DFT results

DD-PBE0 on HSE06 geometries run on diamond cubic elemental silicon, F in an interstitial position next to a substitutional Au impurity (F_{i}–Au_{Si}), charge -1, spin 1/2, about Cs symmetry, nucleus: Si with 4 Si at 2.35 to 2.36 Å, 3.79 Å from the atom with the most spin (remark: sensitive to the k-mesh; the isotropic part lacks core polarization) finished: isotropic ²⁹Si hyperfine coupling a = -24.1 MHz, axial ²⁹Si hyperfine coupling b (A∥ = a + 2b) = -3.75 MHz
harmonic transition-state theory on optB88-vdW//rev-vdW-DF2 run on the reaction NO* → N* + O* on Ni/Si-terminated NiSi(010) (axes b < a < c) (remark: the same calculation in rev-vdW-DF2 missed its lab check on barriers) finished: log10 of the forward rate constant in s⁻¹ (200 °C) = 11.4, log10 of the forward rate constant in s⁻¹ (300 °C) = 11.7, log10 of the forward rate constant in s⁻¹ (400 °C) = 12.0, log10 of the backward rate constant in s⁻¹ (300 °C, per site at unit coverages) = -15.5